Computed values

transition-state theory on r2SCAN+rVV10 predicts that the reaction [C2H3O2]* + Hf(NEtMe)4 → NEtMe* + [C2H3O2]Hf(NEtMe)3* (Hf(NEtMe)4 = tetrakis(ethylmethylamido)hafnium) at a full inhibitor layer of acetic acid (bound by AcOH → C2H3O2* + ½ H2; 7.6 per nm²), less one molecule per cell, on clean (0001) facet of Ru (1.57 nm² surface unit cell, gas-phase pressure of 10 Pa) (remark: not checked against measurements; from a constrained structure, not a true saddle; the final products' energy is unknown; with estimated vibrations) has a log10 of the net rate per site in s⁻¹ at 150 °C, for this reaction in the absence of competing ones of -30.6, a log10 of the net rate per site in s⁻¹ at 250 °C, for this reaction in the absence of competing ones of -26.1 and a log10 of the net rate per site in s⁻¹ at 350 °C, for this reaction in the absence of competing ones of -23.0.
transition-state theory on rev-vdW-DF2//r2SCAN+rVV10 gives the reaction [C2H3O2]* + MoCl5 → Cl* + [C2H3O2]MoCl4* at a full inhibitor layer of acetic acid (bound by AcOH → C2H3O2* + ½ H2; 7.4 per nm²) on bare W(110) (1.48 nm² cell, gas at 10 Pa) (remark: not checked against measurements; each molecule is taken to wait as the bound ion; the adsorbed precursor is ionized, so this holds only at about one per cell; the product can fall back, so it assumes a further step that takes 1 s; with estimated vibrations) a log10 of the net rate per site in s⁻¹ at 250 °C, for this reaction in the absence of competing ones of -17.7, a log10 of the net rate per site in s⁻¹ at 400 °C, for this reaction in the absence of competing ones of -13.9 and a log10 of the net rate per site in s⁻¹ at 550 °C, for this reaction in the absence of competing ones of -13.4.
transition-state theory on HSE06-D3(BJ)//r2SCAN+rVV10 predicts that the reaction O-H* + AlMe3 → O-AlMe2* + CH4 (AlMe3 = trimethylaluminium) at a full inhibitor layer of bis(dimethylamino)dimethylsilane (bound by SiMe2(NMe2)2 + H* → SiC4H12N* + C2H7N; 2.1 per nm²) on amorphous SiO2 with 4.1 OH per nm² (1.45 nm² cell, gas at 10 Pa) (remark: not checked against measurements; one patch of a glass that a learned potential made; the slab has a lower form; with estimated vibrations) has a log10 of the net rate per site in s⁻¹ at 150 °C, for this reaction in the absence of competing ones of -2.8, a log10 of the net rate per site in s⁻¹ at 250 °C, for this reaction in the absence of competing ones of -2.4 and a log10 of the net rate per site in s⁻¹ at 350 °C, for this reaction in the absence of competing ones of -2.3.
transition-state theory on rev-vdW-DF2//r2SCAN+rVV10 gives the reaction SiH2(NEt2)2 → C8H21N2Si* + H* (by C-H scission; SiH2(NEt2)2 = bis(diethylamino)silane) on clean (111) facet of Cu (1.48 nm² surface unit cell, gas-phase pressure of 10 Pa) (remark: this method missed its lab check on sticking probabilities; assumes that the H is carried off; with estimated vibrations) a log10 of the net rate per site in s⁻¹ at 150 °C, for this reaction in the absence of competing ones of 1.7, a log10 of the net rate per site in s⁻¹ at 250 °C, for this reaction in the absence of competing ones of 0.8, a log10 of the net rate per site in s⁻¹ at 350 °C, for this reaction in the absence of competing ones of 0.3 and a log10 of the net rate per site in s⁻¹ at 450 °C, for this reaction in the absence of competing ones of -0.1.
transition-state theory on HSE06-D3(BJ)//r2SCAN+rVV10 predicts that the reaction Hf(OtBu)4 → Hf(OtBu)3* + OtBu* (Hf(OtBu)4 = tetrakis(tert-butoxo)hafnium) on amorphous Al2O3 with 7.2 OH per nm² (2.22 nm² cell, gas at 10 Pa) (remark: r2SCAN+rVV10 missed its lab check on sticking probabilities; includes a surface proton's move; one patch of a glass that a learned potential made; other bonds change too; the product can fall back, so it assumes a further step that takes 1 s; the saddle may be that of another motion; the slab has a lower form; with estimated vibrations) has a log10 of the net rate per site in s⁻¹ at 150 °C, for this reaction in the absence of competing ones of 0.2, a log10 of the net rate per site in s⁻¹ at 250 °C, for this reaction in the absence of competing ones of -1.0, a log10 of the net rate per site in s⁻¹ at 350 °C, for this reaction in the absence of competing ones of -4.0 and a log10 of the net rate per site in s⁻¹ at 450 °C, for this reaction in the absence of competing ones of -6.1.
transition-state theory on rev-vdW-DF2//r2SCAN+rVV10 gives the reaction Mo(CO)6 → MoC6O6(NH2)* (in which the surface's Si-N bond parts, with what it took from the surface in brackets) at a full inhibitor layer of trichloro(propyl)silane (bound by Si(nPr)Cl3 + H* → SiC3H7Cl2* + HCl; 2.6 per nm²) on amorphous Si$_3$N$_4$ surface with 4.3 NH$_2$ nm⁻² and 4.3 NH nm⁻² (1.16 nm² surface unit cell, gas-phase pressure of 10 Pa) (remark: not checked against measurements; a higher saddle may lie on the way; an unconfirmed saddle; its edge-sharing tetrahedra may be unusually reactive; one patch of a glass that a learned potential made; the product can fall back, so it assumes a further step that takes 1 s; the slab has a lower form; with estimated vibrations) a log10 of the net rate per site in s⁻¹ at 150 °C, for this reaction in the absence of competing ones of -33.8, a log10 of the net rate per site in s⁻¹ at 250 °C, for this reaction in the absence of competing ones of -28.4 and a log10 of the net rate per site in s⁻¹ at 350 °C, for this reaction in the absence of competing ones of -26.0.
transition-state theory on r2SCAN+rVV10 predicts that the reaction O-H* + HfCp2Me2 → O-Hf(C5H5)Me2* + CpH (HfCp2Me2 = bis(cyclopentadienyl)dimethylhafnium) at a full inhibitor layer of (dimethylamino)trimethylsilane (bound by SiMe3(NMe2) + H* → SiC3H9* + C2H7N; 2.5 per nm²) on amorphous HfO$_2$ with 6.7 OH per 100 Å² of surface (1.19 nm² surface unit cell, gas-phase pressure of 10 Pa) (remark: not checked against measurements; from a constrained structure, not a true saddle; one patch of a glass that a learned potential made; with estimated vibrations) has a log10 of the net rate per site in s⁻¹ at 150 °C, for this reaction in the absence of competing ones of -24.0, a log10 of the net rate per site in s⁻¹ at 250 °C, for this reaction in the absence of competing ones of -19.9 and a log10 of the net rate per site in s⁻¹ at 350 °C, for this reaction in the absence of competing ones of -17.1.
transition-state theory on rev-vdW-DF2//r2SCAN+rVV10 gives the reaction [C4H7O]* + Ru(dmbd)(CO)3 → [C4H7O]Ru(dmbd)(CO)2* + CO (Ru(dmbd)(CO)3 = tricarbonyl(2,3-dimethylbutadiene)ruthenium) at a full inhibitor layer of butanal (bound by butanal → C4H7O* + ½ H2; 5.6 per nm²) on bare (100) face of TiN (1.78 nm² surface unit cell, gas-phase pressure of 10 Pa) (remark: not checked against measurements; a spectator ligand has slipped on or left its metal; with estimated vibrations) a log10 of the net rate per site in s⁻¹ at 150 °C, for this reaction in the absence of competing ones of -37.1, a log10 of the net rate per site in s⁻¹ at 250 °C, for this reaction in the absence of competing ones of -30.7 and a log10 of the net rate per site in s⁻¹ at 350 °C, for this reaction in the absence of competing ones of -26.3.